First-principles data

rhombohedral LaAcAs2 (#166) | hybrid DFT (HSE06) | computed E_gap 0.2 eV
rhombohedral K2CuU3S8 (#160) | r2SCAN+rVV10 | computed energy gap including spin-orbit interaction 0.07 eV
rhombohedral Li2CaPbCl6 (#146) | r2SCAN shifted to the HSE06 gap | E_onset (direct absorption, α = 1/μm) 5.15 eV | computed optical absorption onset relative to E_g 0.01 eV | E_onset (direct absorption, α = 10/μm) 5.52 eV | absorption coefficient at 589 nm from direct transitions 0.00 per μm | ideal PCE at 0.5 μm absorber thickness (direct transitions only) 0.0 %
La2C2F (C2/c) | DFT (r2SCAN) | stiffness matrix element C44 35.0 GPa | stiffness matrix element C55 31.0 GPa | stiffness matrix element C66 19.4 GPa | stiffness matrix element C15 4.0 GPa | stiffness matrix element C25 6.4 GPa | stiffness matrix element C35 14.8 GPa
monoclinic Sc2Ti3Si4 (#14) | DFT (r2SCAN) | stiffness matrix element C46 -6.4 GPa
RuTeSe (P21/c) | DFT (r2SCAN) | stiffness matrix element C11 244 GPa | stiffness matrix element C12 59.6 GPa | stiffness matrix element C13 62.7 GPa | stiffness matrix element C22 282 GPa | stiffness matrix element C23 57.1 GPa | stiffness matrix element C33 249 GPa
cubic Na4HF3 (#221) | r2SCAN + spin-orbit coupling | spin splitting ΔE_VB 0.00 meV | spin-splitting coefficient α_VB 0.00 eV Å | CB spin splitting 0.00 meV | spin-splitting coefficient α_CB 0.00 eV Å
Nd2Ir7 (R-3m) | DFT (r2SCAN) | avg. Bader charge (Nd) 1.67 e | avg. Bader charge (Ir) -0.48 e
Cd3GeSe2F6 (C2/m) | DFT (r2SCAN) | electron DOS mass m_de 0.32 m_e | effective density of states in the conduction band at 300 K 4.6e+18 cm^-3 | CB1–CB2 separation 1.96 eV | effective hole mass 2.8 m_e | density-of-states mass m_d* for holes 5.8 m_e | effective density of states in the valence band at 300 K 3.5e+20 cm^-3
tetragonal BaNd2Mn2O7 (#139) | r2SCAN+U | local magnetic moment on Mn excluding 4f moments 3.47 μB
monoclinic Gd2Si2O7 (#14) | hybrid DFT (HSE06) | computed smallest direct band-gap energy E_g,dir 6.44 eV
rhombohedral ScInS2 (#166) | DFT (r2SCAN) | avg. Bader charge (Sc) 1.86 e | avg. Bader charge (In) 0.70 e | avg. Bader charge (S) -1.28 e
ThPa2Pu3P6 (C2/m) | DFT (r2SCAN) | density of states at the Fermi level with spin-orbit coupling 0.75 per eV per atom
monoclinic MgPdZn11 (#12) | DFT (r2SCAN) | resistivity–mean free path product along the worst axis 14.4 ×10⁻¹⁶ Ω m²
BaZn2Sn2 (P4/nmm) | DFT (r2SCAN) | 5p orbital population per Ba atom (occupied states) 6.0 | centre of gravity of the occupied Ba 5p states with respect to the Fermi energy -13.94 eV | 3d orbital population per Zn atom (occupied states) 10 | centre of gravity of the occupied Zn 3d states with respect to the Fermi energy -7.65 eV | 5s orbital population per Sn atom (occupied states) 1.7 | centre of gravity of the occupied Sn 5s states with respect to the Fermi energy -7.39 eV
tetragonal AgGa2 (#123) | DFT (r2SCAN) | DOS at the Fermi level 0.31 per eV per atom